Compound, Symmetry, System, Method, Remark, Result
PtSnS3Se, C2/m, -, r2SCAN meta-GGA, -, unit cell dimension a 12.51 Å; b-axis lattice constant 7.276 Å; c 7.360 Å
Sc3SnO, C2/m, -, DFT (PBEsol), -, unit cell dimension a 8.706 Å; b-axis lattice constant 8.706 Å; c 4.491 Å
Al2Pd2Ce, Cmme, "Li-on-Pd substitution (Li_{Pd}) (4-fold site), 1-in-12 replacement", DFT (PBEsol), -, unit cell dimension a 5.994 Å; b-axis lattice constant 6.006 Å; c 10.34 Å; average distance from the dopant site to its 4 nearest neighbors 2.538 Å; relative change in volume per atom 0.309 %
TiNb2Ru3, P4/mmm, "Mn substituting for Ti, 1 in 4", r2SCAN meta-GGA, -, unit cell dimension a 3.103 Å; c 9.522 Å; average distance from the dopant site to its 8 nearest neighbors 2.694 Å; relative change in volume per atom -0.048 %
ZrPt4S5Se5, Cm, -, r2SCAN+D3(BJ), -, unit cell dimension a 30.83 Å; b-axis lattice constant 3.647 Å; c 5.630 Å; ρ 7.487 g/cm³; mean NN distance 2.449 Å; β angle of the conventional unit cell 91.26 deg
La3Sb2S, P-3m1, -, r2SCAN meta-GGA, -, unit cell dimension a 4.490 Å; c 10.93 Å
SnZnCs2Te4, I-42m, "Ga-on-Sn substitution (Ga_{Sn}), 1-in-4 replacement", r2SCAN meta-GGA, -, unit cell dimension a 9.164 Å; c 7.373 Å; average distance from the dopant site to its 4 nearest neighbors 2.659 Å; relative change in volume per atom -1.217 %
ZnZr2N, Cmcm, -, r2SCAN meta-GGA, -, unit cell dimension a 3.285 Å; b-axis lattice constant 17.11 Å; c 4.441 Å; ρ 6.965 g/cm³; mean NN distance 2.331 Å; minimum distance between any two atoms 2.231 Å
La10Ge3As3, P-62m, "Ga-on-Ge substitution (Ga_{Ge}), 1-in-6 replacement", r2SCAN meta-GGA, -, unit cell dimension a 9.079 Å; c 6.684 Å; average distance from the dopant site to its 9 nearest neighbors 3.316 Å; relative change in volume per atom 0.402 %
GaCr4AuS8, F-43m, -, r2SCAN meta-GGA, not the ground state, unit cell dimension a 10.08 Å
Ge2Si, P31m, "Al substituting for Si, 1 in 12", r2SCAN meta-GGA, -, unit cell dimension a 6.829 Å; c 6.511 Å; average distance from the dopant site to its 4 nearest neighbors 2.437 Å; relative change in volume per atom 0.601 %
Ni2MnSc2, C2/m, -, r2SCAN meta-GGA, -, unit cell dimension a 6.595 Å; b-axis lattice constant 7.560 Å; c 4.129 Å